Calculated properties

crystal	space group	system	functional	remark	ΔH_f (E_F = E_VBM + E_g/2) [eV]
Ir₃Si₅	P2₁/c	Al atom occupying a Si lattice site, Wyckoff 4e, fractional coordinates (0.14, 0.11, 0.89), defect formation energy minimized over allowed chemical potentials	r2SCAN with HSE06 band edges	-	-0.18
KBi₂CuS₄	Cmc2₁	Tb atom occupying a Bi lattice site, 4a site (0, 0.35, 0.21), most favorable growth conditions for the defect	r2SCAN with HSE06 band edges	-	0.22
Au₃SbS₃	R3c	Au monovacancy, Δμ at the growth limit of lowest defect ΔH_f	r2SCAN with HSE06 band edges	-	0.48
Sb4As2Se3	C2/m	As vacancy, in the growth that favours it most	r2SCAN+rVV10 with HSE06 band edges	further charges may be stable	0.89
Ba₃Bi₂(PO₄)₄	C2/c	Cl atom occupying an O lattice site, 8f (0.07, 0.09, 0.05), growth conditions giving the lowest defect formation energy	r2SCAN with HSE06 band edges	-	1.47
CuGaTeSe	Cc	Te antisite on the Se site, Δμ at the growth limit of lowest defect ΔH_f	r2SCAN+rVV10 with HSE06 band edges	-	0.04
CdBeS₂	Pna2₁	S monovacancy, 4a site (0.11, 0.15, 0.59), most favorable growth conditions for the defect	r2SCAN with HSE06 band edges	further charges may be stable	1.61
ordered Mg₀.₂Cd₀.₈S	I-4	N atom occupying a S lattice site, Wyckoff site 8g, x = 0.1, y = 0.81, z = 0.76, growth conditions minimizing the defect's E_form	r2SCAN+rVV10 with HSE06 band edges	further charges may be stable	2.82
Cu2AlBSe4	I-4	Si on B's site, in the growth that favours it most	r2SCAN with HSE06 band edges	-	1.42
Cs₃B₆H₁₂Se₄Br	P6₃mc	interstitial H, chemical potential limit: equilibrium with host decomposition phases	r2SCAN with HSE06 band edges	-	1.10
BaHfSi₃O₉	P-6c2	O monovacancy, 6k site at (0.42, 0.28, 0.25), growth conditions most favorable to the defect	r2SCAN with HSE06 band edges	-	1.21
CdZnSi₂P₄	I-4	Fe atom occupying a Zn lattice site, Δμ at the growth limit of lowest defect ΔH_f	r2SCAN with HSE06 band edges	-	0.77
RhSbAs	P2₁/c	Ge atom occupying an As lattice site, Δμ at the growth limit of lowest defect ΔH_f	r2SCAN with HSE06 band edges	-	0.25
Cd4TeSe3	R3m	In on Cd's site, site 3a at 0 0 0, in the growth that favours it most	r2SCAN+rVV10 with HSE06 band edges	-	-0.31
aluminum thiophosphate (AlPS₄)	P-42c	Si atom occupying an Al lattice site, Δμ at the growth limit of lowest defect ΔH_f	r2SCAN+rVV10 with HSE06 band edges	-	1.07
ordered GeTe₀.₅Se₀.₅	R3m	interstitial Se, Δμ at the growth limit of lowest defect ΔH_f	r2SCAN+rVV10 with HSE06 band edges	further charges may be stable	0.62
AgPtO₂	P2/m	S atom occupying an O lattice site, chemical potentials from equilibrium with the decomposition products, lattice site 2n (0.41, 0.5, 0.77)	r2SCAN with HSE06 band edges	-	3.50
Mg₆Se₅S	C2/m	Li atom occupying a Mg lattice site, 8j site at (0.24, 0.34, 0.75), most favorable growth conditions for the defect	r2SCAN with HSE06 band edges	further charges may be stable	-0.29
Ag₂InAlTe₄	I-4	F atom occupying a Te lattice site, Δμ at the growth limit of lowest defect ΔH_f	r2SCAN+rVV10 with HSE06 band edges	further charges may be stable	2.19
BiCuO₂	P2₁/m	Ni atom occupying a Cu lattice site, Δμ at the growth limit of lowest defect ΔH_f	r2SCAN+rVV10 with HSE06 band edges	-	1.12
AgCu₂PSe₄	I-42m	Ni atom occupying a Cu lattice site, Δμ at the growth limit of lowest defect ΔH_f	r2SCAN with HSE06 band edges	-	0.91
α-Si3N4	P31c	Be on Si's site, site 6c at 0.09 0.83 0.29, in the growth that favours it most	r2SCAN with HSE06 band edges	further charges may be stable	1.10
cadmium telluromolybdate (CdMoTeO₆)	P-42₁m	Cd antisite on the Te site, Δμ at the growth limit of lowest defect ΔH_f	r2SCAN+rVV10 with HSE06 band edges	-	2.88
BaSr2As2	P-3m1	Ho on Sr's site, in the growth that favours it most	r2SCAN+rVV10 with HSE06 band edges	-	0.28